First-principles data

gaseous Mo(MeCp)2, name: bis(methylcyclopentadienyl)molybdenum | B2GP-PLYP-D3(BJ)//ωB97X-D3(BJ) (remark: the singlet is spin-contaminated, so the true gap is probably about twice this) | singlet–triplet splitting ΔEST (singlet minus triplet, no ZPE) 0.26 eV
gaseous WCl5(SMe2)⁻, triplet, anion of: pentachloro(dimethyl sulfide)tungsten | PBE0-D3(BJ)//ωB97X-D3(BJ) (remark: the singlet is spin-contaminated, so the true gap is probably about twice this) | singlet–triplet splitting ΔEST (singlet minus triplet, no ZPE) 0.32 eV
gaseous Zr(MeCp)(OMe), name: methoxo(methylcyclopentadienyl)zirconium | ωB97M-V//ωB97X-D3(BJ) (remark: the singlet is spin-contaminated, so the true gap is probably about twice this) | singlet–triplet splitting ΔEST (singlet minus triplet, no ZPE) 0.08 eV
gaseous NbI3, name: niobium triiodide | ωB97M-V//ωB97X-D3(BJ) (remark: the singlet is spin-contaminated, so the true gap is probably about twice this) | singlet–triplet splitting ΔEST (singlet minus triplet, no ZPE) 0.24 eV
gaseous RuH(CO)⁻, triplet, anion of: carbonylhydridoruthenium | PBE0-D3(BJ)//ωB97X-D3(BJ) (remark: the singlet is spin-contaminated, so the true gap may differ much; a ground state's spin is unsure) | singlet–triplet splitting ΔEST (singlet minus triplet, no ZPE) 0.00 eV
gaseous PtF⁺, triplet, cation of: platinum monofluoride | PBE0-D3(BJ)//ωB97X-D3(BJ) (remark: the singlet is spin-contaminated, so the true gap may differ much; a ground state's spin is unsure) | singlet–triplet splitting ΔEST (singlet minus triplet, no ZPE) 0.14 eV